Calculated properties

r²SCAN+rVV10 gives antifluorite sodium selenide a vibrational free energy (50 K) of 27 meV/atom, a vibrational free energy (100 K) of 22 meV/atom, a vibrational free energy (200 K) of 1 meV/atom, a vibrational free energy (298 K) of -31 meV/atom, a vibrational free energy (600 K) of -173 meV/atom and a vibrational free energy (1000 K) of -421 meV/atom. r²SCAN gives In2SiO5 (Pnnm) a vibrational free energy (50 K) of 77 meV/atom, a vibrational free energy (100 K) of 75 meV/atom, a vibrational free energy (200 K) of 66 meV/atom, a vibrational free energy (298 K) of 51 meV/atom, a vibrational free energy (600 K) of -31 meV/atom and a vibrational free energy (1000 K) of -193 meV/atom. r²SCAN+rVV10 predicts that CaSb4Te7 (P-3m1) has a vibrational free energy (50 K) of 16 meV/atom, a vibrational free energy (100 K) of 8 meV/atom, a vibrational free energy (200 K) of -22 meV/atom, a vibrational free energy (298 K) of -65 meV/atom, a vibrational free energy (600 K) of -241 meV/atom and a vibrational free energy (1000 K) of -534 meV/atom. r²SCAN+U predicts that MgZnNiF6 (P-31c) has a vibrational free energy (50 K) of 54 meV/atom, a vibrational free energy (100 K) of 53 meV/atom, a vibrational free energy (200 K) of 44 meV/atom, a vibrational free energy (298 K) of 26 meV/atom, a vibrational free energy (600 K) of -68 meV/atom and a vibrational free energy (1000 K) of -249 meV/atom. r²SCAN gives α-calcium pentafluoroaluminate a vibrational free energy (50 K) of 60 meV/atom, a vibrational free energy (100 K) of 58 meV/atom, a vibrational free energy (200 K) of 48 meV/atom, a vibrational free energy (298 K) of 30 meV/atom, a vibrational free energy (600 K) of -62 meV/atom and a vibrational free energy (1000 K) of -240 meV/atom. r²SCAN predicts that RbP4N7 (Pnma) has a vibrational free energy (50 K) of 109 meV/atom, a vibrational free energy (100 K) of 108 meV/atom, a vibrational free energy (200 K) of 103 meV/atom, a vibrational free energy (298 K) of 92 meV/atom, a vibrational free energy (600 K) of 31 meV/atom and a vibrational free energy (1000 K) of -98 meV/atom. r²SCAN+U predicts that Li2MnBr4 (Cmmm) has a vibrational free energy (50 K) of 24 meV/atom, a vibrational free energy (100 K) of 18 meV/atom, a vibrational free energy (200 K) of -6 meV/atom, a vibrational free energy (298 K) of -42 meV/atom, a vibrational free energy (600 K) of -196 meV/atom and a vibrational free energy (1000 K) of -459 meV/atom. r²SCAN predicts that CuGa5S8 (P-42m) has a vibrational free energy (50 K) of 42 meV/atom, a vibrational free energy (100 K) of 39 meV/atom, a vibrational free energy (200 K) of 24 meV/atom, a vibrational free energy (298 K) of -1 meV/atom, a vibrational free energy (600 K) of -117 meV/atom and a vibrational free energy (1000 K) of -330 meV/atom. r²SCAN+U gives CrAsO4 (Imma) a vibrational free energy (50 K) of 81 meV/atom, a vibrational free energy (100 K) of 80 meV/atom, a vibrational free energy (200 K) of 73 meV/atom, a vibrational free energy (298 K) of 60 meV/atom, a vibrational free energy (600 K) of -13 meV/atom and a vibrational free energy (1000 K) of -164 meV/atom. r²SCAN predicts that MoRu3 (P63/mmc) has a vibrational free energy (50 K) of 33 meV/atom, a vibrational free energy (100 K) of 31 meV/atom, a vibrational free energy (200 K) of 15 meV/atom, a vibrational free energy (298 K) of -11 meV/atom, a vibrational free energy (600 K) of -134 meV/atom and a vibrational free energy (1000 K) of -357 meV/atom. r²SCAN+rVV10 predicts that KSnAs (P63mc) has a vibrational free energy (50 K) of 22 meV/atom, a vibrational free energy (100 K) of 15 meV/atom, a vibrational free energy (200 K) of -11 meV/atom, a vibrational free energy (298 K) of -49 meV/atom, a vibrational free energy (600 K) of -209 meV/atom and a vibrational free energy (1000 K) of -480 meV/atom. r²SCAN predicts that RuGa2 (Fddd) has a vibrational free energy (50 K) of 33 meV/atom, a vibrational free energy (100 K) of 31 meV/atom, a vibrational free energy (200 K) of 15 meV/atom, a vibrational free energy (298 K) of -12 meV/atom, a vibrational free energy (600 K) of -137 meV/atom and a vibrational free energy (1000 K) of -362 meV/atom. r²SCAN+U gives CuCo2(AsO4)2 (P-1) a vibrational free energy (50 K) of 72 meV/atom, a vibrational free energy (100 K) of 70 meV/atom, a vibrational free energy (200 K) of 61 meV/atom, a vibrational free energy (298 K) of 44 meV/atom, a vibrational free energy (600 K) of -41 meV/atom and a vibrational free energy (1000 K) of -208 meV/atom. r²SCAN gives MgGaSb (Pnma) a vibrational free energy (50 K) of 20 meV/atom, a vibrational free energy (100 K) of 13 meV/atom, a vibrational free energy (200 K) of -15 meV/atom, a vibrational free energy (298 K) of -55 meV/atom, a vibrational free energy (600 K) of -221 meV/atom and a vibrational free energy (1000 K) of -501 meV/atom. r²SCAN predicts that LiSr3As2H (Pnma) has a vibrational free energy (50 K) of 46 meV/atom, a vibrational free energy (100 K) of 42 meV/atom, a vibrational free energy (200 K) of 22 meV/atom, a vibrational free energy (298 K) of -6 meV/atom, a vibrational free energy (600 K) of -134 meV/atom and a vibrational free energy (1000 K) of -361 meV/atom. r²SCAN+rVV10 predicts that C10H8CdN2O2S2 (P21/c) has a vibrational free energy (50 K) of 185 meV/atom, a vibrational free energy (100 K) of 184 meV/atom, a vibrational free energy (200 K) of 178 meV/atom, a vibrational free energy (298 K) of 168 meV/atom, a vibrational free energy (600 K) of 115 meV/atom and a vibrational free energy (1000 K) of 7 meV/atom. r²SCAN gives Y2CoIn8 (P4/mmm) a vibrational free energy (50 K) of 20 meV/atom, a vibrational free energy (100 K) of 14 meV/atom, a vibrational free energy (200 K) of -12 meV/atom, a vibrational free energy (298 K) of -51 meV/atom, a vibrational free energy (600 K) of -212 meV/atom and a vibrational free energy (1000 K) of -486 meV/atom. r²SCAN gives AgCuCdSiSe4 (I-4) a vibrational free energy (50 K) of 27 meV/atom, a vibrational free energy (100 K) of 21 meV/atom, a vibrational free energy (200 K) of -3 meV/atom, a vibrational free energy (298 K) of -39 meV/atom, a vibrational free energy (600 K) of -191 meV/atom and a vibrational free energy (1000 K) of -451 meV/atom. r²SCAN gives YCoC (P42/mmc) a vibrational free energy (50 K) of 59 meV/atom, a vibrational free energy (100 K) of 56 meV/atom, a vibrational free energy (200 K) of 44 meV/atom, a vibrational free energy (298 K) of 24 meV/atom, a vibrational free energy (600 K) of -76 meV/atom and a vibrational free energy (1000 K) of -265 meV/atom. r²SCAN+rVV10 gives rock-salt lead selenide (Fm-3m) a vibrational free energy (50 K) of 13 meV/atom, a vibrational free energy (100 K) of 3 meV/atom, a vibrational free energy (200 K) of -32 meV/atom, a vibrational free energy (298 K) of -79 meV/atom, a vibrational free energy (600 K) of -268 meV/atom and a vibrational free energy (1000 K) of -579 meV/atom. r²SCAN+U gives MnP2O7 (P-1) a vibrational free energy (50 K) of 100 meV/atom, a vibrational free energy (100 K) of 99 meV/atom, a vibrational free energy (200 K) of 94 meV/atom, a vibrational free energy (298 K) of 83 meV/atom, a vibrational free energy (600 K) of 19 meV/atom and a vibrational free energy (1000 K) of -115 meV/atom. r²SCAN predicts that CaMgIn2 (Fm-3m) has a vibrational free energy (50 K) of 21 meV/atom, a vibrational free energy (100 K) of 14 meV/atom, a vibrational free energy (200 K) of -13 meV/atom, a vibrational free energy (298 K) of -51 meV/atom, a vibrational free energy (600 K) of -214 meV/atom and a vibrational free energy (1000 K) of -489 meV/atom. r²SCAN+rVV10 predicts that Ba4In2Te2Se5 (P4/mbm) has a vibrational free energy (50 K) of 18 meV/atom, a vibrational free energy (100 K) of 10 meV/atom, a vibrational free energy (200 K) of -19 meV/atom, a vibrational free energy (298 K) of -61 meV/atom, a vibrational free energy (600 K) of -233 meV/atom and a vibrational free energy (1000 K) of -520 meV/atom. r²SCAN predicts that ordered Sr3.5Ca0.5RhO6 (R32) has a vibrational free energy (50 K) of 52 meV/atom, a vibrational free energy (100 K) of 50 meV/atom, a vibrational free energy (200 K) of 39 meV/atom, a vibrational free energy (298 K) of 19 meV/atom, a vibrational free energy (600 K) of -82 meV/atom and a vibrational free energy (1000 K) of -272 meV/atom.